DFT results

* an extra Zn atom in amorphous SiO2, charge 0, mean over cells: r2SCAN+rVV10 on r2SCAN geometries (remark: not checked against measurements; a learned potential made the glass) effective migration barrier over 10 Å, measured from the lowest site 1.03 eV
* sodium interstitial in amorphous GeO2, in charge state +1, mean value across supercells: PBEsol on r2SCAN geometries (remark: not checked against measurements; a learned potential made the glass) effective migration barrier over 10 Å, measured from the lowest site 0.43 eV
* interstitial zinc impurity in amorphous hydrogenated carbon (a-C:H, 36% H), in charge state 0, mean value across supercells: HSE06 on r2SCAN geometries (remark: not checked against measurements; the glass is a bond-switching model; a lower path may be missing) effective migration barrier over 10 Å, measured from the lowest site 2.11 eV
* extra Na atom in organosilicate low-k glass (SiCOH) with one methyl group bonded to each Si, in charge state +1, mean value across supercells: PBEsol on r2SCAN geometries (remark: not checked against measurements; the glass is a bond-switching model) effective migration barrier over 10 Å, measured from the lowest site 0.76 eV
* copper interstitial in amorphous ZnSnO3, in charge state +2, mean value across supercells: HSE06 on r2SCAN geometries (remark: not checked against measurements; a learned potential made the glass) effective migration barrier over 10 Å, measured from the lowest site 1.90 eV
* indium interstitial in amorphous Al2O3, in charge state +1, mean value across supercells: r2SCAN meta-GGA (remark: not checked against measurements; a learned potential made the glass; a lower path may be missing) effective migration barrier over 10 Å, measured from the lowest site 4.16 eV
* an extra Ir atom in fluorosilicate glass (SiOF) with 7% F, charge 0, mean over cells: PBEsol on r2SCAN geometries (remark: not checked against measurements; the glass is a bond-switching model) effective migration barrier over 10 Å, measured from the lowest site 2.14 eV
* indium interstitial in amorphous Ta2O5, in charge state +3, mean value across supercells: r2SCAN+rVV10 on r2SCAN geometries (remark: not checked against measurements; a learned potential made the glass) effective migration barrier over 10 Å, measured from the lowest site 2.15 eV
* copper interstitial in amorphous ZrSiO4, in charge state +1, mean value across supercells: r2SCAN+rVV10 on r2SCAN geometries (remark: not checked against measurements; a learned potential made the glass) effective migration barrier over 10 Å, measured from the lowest site 1.33 eV
* lead interstitial in amorphous Si3N4, in charge state 0, mean value across supercells: DD-PBE0 on r2SCAN geometries (remark: not checked against measurements; a learned potential made the glass; the guest binds to a flaw of the glass in some cells; a lower path may be missing) effective migration barrier over 10 Å, measured from the lowest site 6.85 eV
* Mo interstitial in a-SiBCN with 8% H, in charge state 0, mean value across supercells: PBEsol on r2SCAN geometries (remark: not checked against measurements; the glass is a bond-switching model; the guest binds to a flaw of the glass in some cells; a lower path may be missing) effective migration barrier over 10 Å, measured from the lowest site 5.02 eV
* ruthenium interstitial in amorphous Zr2Al2O7, in charge state 0, mean value across supercells: HSE06 on r2SCAN geometries (remark: not checked against measurements; a learned potential made the glass) effective migration barrier over 10 Å, measured from the lowest site 2.60 eV
* an extra Ni atom in amorphous Si3N4, charge 0, mean over cells: HSE06 on r2SCAN geometries (remark: not checked against measurements; a learned potential made the glass; charge or spin leaves the guest in some cells; the guest binds to a flaw of the glass in some cells) effective migration barrier over 10 Å, measured from the lowest site 2.48 eV
* Cu interstitial in a-SiOCN with 11% H, in charge state +1, mean value across supercells: r2SCAN meta-GGA (remark: not checked against measurements; the glass is a bond-switching model) effective migration barrier over 10 Å, measured from the lowest site 1.25 eV
* sodium interstitial in amorphous La2O3, in charge state +1, mean value across supercells: HSE06 on r2SCAN geometries (remark: not checked against measurements; a learned potential made the glass; a lower path may be missing) effective migration barrier over 10 Å, measured from the lowest site 2.72 eV
* an extra Co atom in amorphous TiO2, charge +2, mean over cells: DD-PBE0 on r2SCAN geometries (remark: not checked against measurements; a learned potential made the glass; a saddle is unconfirmed) effective migration barrier over 10 Å, measured from the lowest site 2.08 eV
* an extra Rh atom in fluorosilicate glass (SiOF) with 7% F, charge +1, mean over cells: HSE06 on r2SCAN geometries (remark: not checked against measurements; the glass is a bond-switching model) effective migration barrier over 10 Å, measured from the lowest site 0.49 eV
* potassium interstitial in amorphous LaAlO3, in charge state +1, mean value across supercells: DD-PBE0 on r2SCAN geometries (remark: not checked against measurements; a learned potential made the glass) effective migration barrier over 10 Å, measured from the lowest site 2.92 eV
* an extra Ba atom in hydrogenated amorphous silicon carbonitride (SiCN:H) with 39% H, charge 0, mean over cells: r2SCAN+rVV10 on r2SCAN geometries (remark: not checked against measurements; the glass is a bond-switching model) effective migration barrier over 10 Å, measured from the lowest site 2.43 eV
* a-SiOₓ with x = 1.5 and one extra K atom, in charge state +1, mean value across supercells: DD-PBE0 on r2SCAN geometries (remark: not checked against measurements; the glass is a bond-switching model) effective migration barrier over 10 Å, measured from the lowest site 1.33 eV
* copper interstitial in amorphous La2Hf2O7, in charge state +1, mean value across supercells: r2SCAN+rVV10 on r2SCAN geometries (remark: not checked against measurements; a learned potential made the glass) effective migration barrier over 10 Å, measured from the lowest site 1.73 eV
* lanthanum interstitial in amorphous AlN, in charge state +1, mean value across supercells: PBEsol on r2SCAN geometries (remark: not checked against measurements; a learned potential made the glass; a lower path may be missing) effective migration barrier over 10 Å, measured from the lowest site 4.55 eV
* ruthenium interstitial in amorphous La2Si2O7, in charge state +2, mean value across supercells: r2SCAN+rVV10 on r2SCAN geometries (remark: not checked against measurements; a learned potential made the glass) effective migration barrier over 10 Å, measured from the lowest site 2.81 eV
* interstitial Na solute atom in hydrogen-containing amorphous silicon nitride (SiN:H, 20% H), in charge state +1, mean value across supercells: PBEsol on r2SCAN geometries (remark: not checked against measurements; the glass is a bond-switching model; the guest binds to a flaw of the glass in some cells) effective migration barrier over 10 Å, measured from the lowest site 1.24 eV
* an extra Mo atom in hydrogenated amorphous silicon carbonitride (SiCN:H) with 39% H, charge +1, mean over cells: DD-PBE0 on r2SCAN geometries (remark: not checked against measurements; the glass is a bond-switching model; an electronic state is unsure; a saddle is unconfirmed; a lower path may be missing) effective migration barrier over 10 Å, measured from the lowest site 2.81 eV
* an extra Co atom in organosilicate glass (SiCOH) with two methyl groups to three Si, charge 0, mean over cells: r2SCAN+rVV10 on r2SCAN geometries (remark: not checked against measurements; the glass is a bond-switching model; charge or spin leaves the guest in some cells; an electronic state is unsure; a lower path may be missing; a saddle is unconfirmed) effective migration barrier over 10 Å, measured from the lowest site 1.98 eV
* an extra Mg atom in amorphous SiOₓ with x = 1.5, charge 0, mean over cells: r2SCAN meta-GGA (remark: not checked against measurements; the glass is a bond-switching model; charge or spin leaves the guest in some cells; an electronic state is unsure; a lower path may be missing) effective migration barrier over 10 Å, measured from the lowest site 2.60 eV
* yttrium interstitial in hydrogenated SiCN glass, 39 at.% hydrogen, in charge state +1, mean value across supercells: r2SCAN+rVV10 on r2SCAN geometries (remark: not checked against measurements; the glass is a bond-switching model; a lower path may be missing) effective migration barrier over 10 Å, measured from the lowest site 3.70 eV
* an extra Al atom in densified amorphous SiO2, charge +1, mean over cells: r2SCAN meta-GGA (remark: not checked against measurements; the glass is a bond-switching model) effective migration barrier over 10 Å, measured from the lowest site 2.56 eV
* borosilicate glass (4 B : 15 Si) with a single Mo interstitial, in charge state 0, mean value across supercells: r2SCAN+rVV10 on r2SCAN geometries (remark: not checked against measurements; the glass is a bond-switching model) effective migration barrier over 10 Å, measured from the lowest site 1.83 eV
* borosilicate glass (4 B : 15 Si) with a single In interstitial, in charge state +1, mean value across supercells: r2SCAN meta-GGA (remark: not checked against measurements; the glass is a bond-switching model) effective migration barrier over 10 Å, measured from the lowest site 0.79 eV
* additional Na atom in organosilicate glass (SiCOH) containing one CH3 group for every three Si, in charge state +1, mean value across supercells: r2SCAN meta-GGA (remark: not checked against measurements; the glass is a bond-switching model) effective migration barrier over 10 Å, measured from the lowest site 0.60 eV